Task: estimate the PET-OMat-S (machine-learned potential) result for Mg6AlSn intermetallic [P4/mmm] (remark: without LO-TO splitting).
Answer: highest Γ-point phonon frequency 245 1/cm

Task: estimate the DSH result for barium stannate [R-3c].
Answer: calculated electronic band gap 3.88 eV
In the lab, BaSnO3 (perovskite, Pm-3m) shows a band gap of 3.1 eV.

Task: estimate the MACE-MPA-0+D3(BJ) (machine-learned potential) result for tetraarsenic triselenide [R-3m].
Answer: G_Hill 24.69 GPa, polycrystalline Young's modulus (Hill) 64.21 GPa, elastic stiffness constant C11 109.9 GPa, elastic stiffness constant C12 41.07 GPa, elastic stiffness constant C13 41.28 GPa and elastic stiffness constant C33 52.16 GPa

Q: What does PBEsol give for Mg4ZnSe5 (magnesium zinc selenide) [R3m] (+1.5% axial strain in the [1-100] direction)?
A: The energy difference ΔE with respect to the unstrained lattice is 0.860 meV atom⁻¹ and the stress along the uniaxial loading direction (positive for tension) is 0.734 GPa.

Task: estimate the PBEsol result for C54 TiGe2 [Fddd] (-0.5% uniaxial strain along [001]).
Answer: wavenumber of the lowest-lying optical phonon at the Brillouin zone centre (negative if imaginary) 93.69 1/cm

Task: estimate the r²SCAN result for Mo3Rh2Co intermetallic [P-6m2] (at 2 GPa).
Answer: electronic density of states near the Fermi level (within about 0.2 eV) 0.942 states/eV per atom, spin polarization around the Fermi energy -4.65 % and maximum local spin moment 1.237 μ_B

Q: What does PBEsol+D3(BJ) give for Cd4ZnSeTe4 [I-4m2]?
A: The formation enthalpy is -0.31 eV per atom.

Q: What does PBEsol+DMFT give for TiNbMn2 intermetallic [P4/mmm]?
A: The calculated electronic band gap is 0.00 eV.